[PBEsol+DMFT] MnCo3Pt2Ni2 (P-4m2), at 4 GPa: maximum PM-phase persistent d-shell moment = 3.425 Bohr magnetons, max. d-shell μ_inst = 3.623 Bohr magnetons
[PBEsol+DMFT] YMn₃In₉ (No. 12): maximum PM-phase persistent d-shell moment = 3.085 Bohr magnetons, max. d-shell μ_inst = 3.330 Bohr magnetons
[PBEsol+DMFT] Fe₅BGe₂ (No. 140), +2% biaxial strain parallel to (100): maximum PM-phase persistent d-shell moment = 1.381 Bohr magnetons, max. d-shell μ_inst = 2.117 Bohr magnetons, mass enhancement factor = 2.603
[PBEsol+DMFT] Hf₂Fe₂Zn (No. 71): maximum PM-phase persistent d-shell moment = 0.353 Bohr magnetons, max. d-shell μ_inst = 1.765 Bohr magnetons, mass enhancement factor = 1.357
[PBEsol+DMFT] Ba₄ZnCuF₁₂ (No. 12): maximum PM-phase persistent d-shell moment = 0.968 Bohr magnetons, max. d-shell μ_inst = 0.987 Bohr magnetons
[PBEsol+DMFT] Nb₂Co₈NiAl (No. 156): maximum PM-phase persistent d-shell moment = 0.562 Bohr magnetons, max. d-shell μ_inst = 1.744 Bohr magnetons, mass enhancement factor = 1.595
[PBEsol+DMFT] Na₂LiNiH₆ (No. 225), at a pressure of 6 GPa: maximum PM-phase persistent d-shell moment = 0.125 Bohr magnetons, max. d-shell μ_inst = 0.999 Bohr magnetons, mass enhancement factor = 1.147
[PBEsol+DMFT] K₃CrO₈ (No. 121): maximum PM-phase persistent d-shell moment = 1.117 Bohr magnetons, max. d-shell μ_inst = 1.837 Bohr magnetons
[PBEsol+DMFT] CaTiIrAl (No. 216): maximum PM-phase persistent d-shell moment = 0.042 Bohr magnetons, max. d-shell μ_inst = 1.660 Bohr magnetons
[PBEsol+DMFT] CrAlF6 (P4/mmm), P4/mmm order with 33% unlike pairs: maximum PM-phase persistent d-shell moment = 2.926 Bohr magnetons, max. d-shell μ_inst = 3.010 Bohr magnetons
[PBEsol+DMFT] Mn₄Fe₂InGa (No. 47), using the Mn₄Fe₂AlGa cell parameters: maximum PM-phase persistent d-shell moment = 2.105 Bohr magnetons, max. d-shell μ_inst = 2.736 Bohr magnetons
[PBEsol+DMFT] Nb₃VS₈ (No. 187): maximum PM-phase persistent d-shell moment = 0.574 Bohr magnetons, max. d-shell μ_inst = 1.840 Bohr magnetons, mass enhancement factor = 1.298